Al,Y-codoped t-ZrO2 (P42/nmc) with 3.12% Al and 3.12% Y on the cation sublattice and 1.56% of O sites vacant for charge compensation (zero external stress, random alloy modelled by one Zr30AlYO63 SQS) was studied in LDA (remark: not checked against measurements), where its shortest lattice parameter of the pseudocubic cell equals 5.032 Å, its intermediate pseudocubic lattice parameter equals 5.036 Å and its longest edge of the pseudocubic cell equals 5.100 Å. Within r2SCAN+rVV10, baddeleyite-type (P21/c) HfO2 with Sc substituting 6.25% of the cations, dopant-compensating vacancies on 1.56% of the O sites and additional uncompensated vacancies on 1.56% of the O sites (zero external stress, random alloy modelled by one Hf30Sc2O62 SQS) (remark: not checked against measurements) is found to have a shortest lattice parameter of the pseudocubic cell of 5.095 Å, an intermediate pseudocubic lattice parameter of 5.171 Å and a longest edge of the pseudocubic cell of 5.257 Å. the tetragonal polymorph of ZrO2 (P42/nmc) with cerium replacing 6.25% of the host cations (epitaxially strained to the (111) plane of the polar phase at 0% biaxial strain, in its own lowest-energy orientation, single Zr30Ce2O64 SQS) was studied in r2SCAN+rVV10 (remark: not checked against measurements), where its shortest lattice parameter of the pseudocubic cell equals 5.103 Å, its intermediate pseudocubic lattice parameter equals 5.108 Å and its longest edge of the pseudocubic cell equals 5.230 Å. Within r²SCAN, monoclinic (P21/c) HfO2 with uncompensated vacancies on 3.12% of the O sites (clamped to the polar phase's (111) plane at 0% biaxial strain, in its own lowest orientation, Hf32O62 cell) (remark: not checked against measurements; the monoclinic phase is strongly distorted) is found to have a shortest lattice parameter of the pseudocubic cell of 5.060 Å, an intermediate pseudocubic lattice parameter of 5.174 Å and a longest edge of the pseudocubic cell of 5.387 Å. Pbcn-phase HfO2 with Y and Ta substituting 12.5% and 12.5% of the cations, respectively (zero external stress, random alloy modelled by one Hf24Y4Ta4O64 SQS) was studied in r2SCAN+rVV10 (remark: not checked against measurements), where its shortest lattice parameter of the pseudocubic cell equals 4.934 Å, its intermediate pseudocubic lattice parameter equals 5.218 Å and its longest edge of the pseudocubic cell equals 5.711 Å. Within r2SCAN+rVV10, Ba-substituted Pbca ZrO2 (antipolar orthorhombic), Ba/(all cations) = 3.12%, compensating O vacancy site fraction = 1.56% (epitaxially strained to the (111) plane of the polar phase at -1% biaxial strain, in its own lowest-energy orientation, single Zr31BaO63 SQS) (remark: not checked against measurements) is found to have a shortest lattice parameter of the pseudocubic cell of 5.028 Å, an intermediate pseudocubic lattice parameter of 5.101 Å and a longest edge of the pseudocubic cell of 5.265 Å. Within LDA, antipolar orthorhombic (Pbca) HfO2 with Ta on 12.5% of the cation sites and N on 6.25% of the anion sites (stress-free, one quasi-random Hf28Ta4O60N4 cell) (remark: not checked against measurements) is found to have a shortest lattice parameter of the pseudocubic cell of 4.933 Å, an intermediate pseudocubic lattice parameter of 4.997 Å and a longest edge of the pseudocubic cell of 5.163 Å. Within GGA-PBEsol, the tetragonal polymorph of HfO2 (P42/nmc) with silicon replacing 6.25% of the host cations (epitaxially strained to the (001) plane of the polar phase at +2% biaxial strain, in its own lowest-energy orientation, single Hf30Si2O64 SQS) (remark: not checked against measurements; the tetragonal cell is distorted, and is tetragonal only on average) is found to have a shortest lattice parameter of the pseudocubic cell of 5.004 Å, an intermediate pseudocubic lattice parameter of 5.087 Å and a longest edge of the pseudocubic cell of 5.370 Å.